Calculated properties

Compound	Symmetry	Case	Method	Remark	Result
sapphire (alumina)	-	Cl–Zr complex (Cl_O–Zr_Al), charge 0, spin 1, about C1 symmetry, nucleus: Al with 5 O at 1.77 to 2.04 Å and 1 Cl at 2.11 Å, 4.0 Å from the atom with the most spin	r²SCAN on HSE06 geometries	the ground state is unsure; the isotropic part lacks core polarization	isotropic hyperfine parameter a for ²⁷Al 40.1 MHz; axial part b of the aluminum-27 hyperfine interaction (A∥ = A_iso + 2b) 1.85 MHz
aluminum	Fm-3m	atomic nitrogen adsorbed on the (111) surface, nitrogen coverage of one atom per 8.5 Å of step, on unreconstructed vicinal (332) with terraces of width 13.1 Å and close-packed B steps exposing triangular microfacets	r²SCAN+rVV10 on rescaled PBEsol geometries	this method missed its lab check	step-edge binding energy Eb (most favourable terrace site to most favourable step site, positive for attraction to the step) 0.15 eV; ΔE_step per unit step length (N, terrace → step) -18 meV/Å; log₁₀(θ_step/θ_terrace) for the most favorable step and terrace sites in the dilute Boltzmann limit at 25 °C 2.5; log₁₀(θ_step/θ_terrace) for the most favorable step and terrace sites in the dilute Boltzmann limit at 200 °C 1.6; log₁₀(θ_step/θ_terrace) for the most favorable step and terrace sites in the dilute Boltzmann limit at 400 °C 1.1
gaseous Ge(OEt)	-	name: ethoxogermanium	binary-encounter-Bethe (BEB) theory on Hartree-Fock orbitals with an ωB97M-V threshold	this method missed its lab check	peak total electron-impact ionisation cross-section 10.5 Å²
splitting of surface-bound N2O into surface-bound NO and N on the iridium (111) surface already carrying 1.9 ethylcyclopentadienyl ligands per square nanometer	-	surface cell area 1.61 nm²	RPBE//rev-vdW-DF2	-	transition-state energy relative to the gas-phase reactant 0.90 eV
SiH3Cl on Mo3Si(110) with Si termination and an Br precoverage of 7.4 per nm²	-	surface cell area 1.35 nm²	rev-vdW-DF2	-	Si–H bond length in the adsorbate 1.49 Å; Si–Cl bond length in the adsorbate 2.08 Å
indium zinc oxide (amorphous, 1 In per 1 Zn)	-	In atom (bonded to 6 O; 3.64 Å from the defect) at an O vacancy holding one H (charge +1; as H on metal; the missing O was bonded to 2 In and 2 Zn; nearest metals Zn at 1.9 Å, In at 2.1 Å, Zn at 2.6 Å, In at 3.0 Å and In at 3.6 Å)	LAK on r²SCAN geometries	such values missed their lab check, which had only other elements; a learned potential made the glass	quadrupole coupling constant C_Q of ¹¹⁵In 56 MHz
reaction Ni(CH2CHCH2)(Cp)* → Ni(Cp)* + CH2CHCH2* on Ni/Si-terminated NiSi(111) precovered with 1.9 (Cp) per nm²	-	surface cell area 1.54 nm²	optB88-vdW//rev-vdW-DF2	the same calculation in rev-vdW-DF2 missed its lab check on clean surfaces' barriers; DFT didn't follow the whole path	ETS − EIS, with the adsorbed reactant as initial state 0.16 eV; transition-state energy relative to the gas-phase reactant -2.00 eV
4-layer GaSe stack with AbbA BaaB AbbA BaaB stacking	-	site letters run upward through the stack, cations lowercase and anions uppercase	rev-vdW-DF2	not checked against measurements	average electrostatic potential at the atoms of layer 2 relative to those of layer 1 (layers numbered from the bottom) 12.0 mV; average electrostatic potential at the atoms of layer 3 relative to those of layer 2 (layers numbered from the bottom) 0.0 mV; average electrostatic potential at the atoms of layer 4 relative to those of layer 3 (layers numbered from the bottom) -12.0 mV